compound	system	theory	remark	result
pristine Mo(110)	ordered monolayer of the amine C8H19N (R-NH2 → RNH2*, R = octyl)	BEEF-vdW on rev-vdW-DF2 geometries	this kind of calculation missed its lab check	molecular areal density of lowest energy per molecule (candidates 3.58, 4.09 and 4.77) 3.58 molecules/nm²
bare W(110)	ordered monolayer of the carboxylic acid C19H38O2 (R-COOH → RCOO* + ½ H2, R = octadecyl)	optB88-vdW on rev-vdW-DF2 geometries	this kind of calculation missed its lab check; at one density or more, a carboxylate has bent over, and binds through its carbon too	molecular areal density of lowest energy per molecule (candidates 3.54, 4.04 and 4.72) 3.54 molecules/nm²
(1̄11) face of bare monoclinic ZrO₂	ordered monolayer of the phosphonic acid C11H25O3P (R-PO(OH)2 → RPO3H* + H*, R = undecyl, H* on a surface anion)	BEEF-vdW on rev-vdW-DF2 geometries	this kind of calculation missed its lab check; at one density or more, a proton has passed between the heads, so the equation gives their average form; at one density or more, protons moved, so the layer isn't quite the equation's product	surface coverage giving the lowest energy per molecule, out of 2.25 and 4.51 2.25 molecules/nm²
unfunctionalized TiN(100)	ordered monolayer of the thiol C11H24OS (R-SH → RS* + ½ H2, R = 11-hydroxyundecyl)	optB88-vdW on rev-vdW-DF2 geometries	this kind of calculation missed its lab check	molecular areal density of lowest energy per molecule (candidates 3.2, 3.74 and 4.48) 4.48 molecules/nm²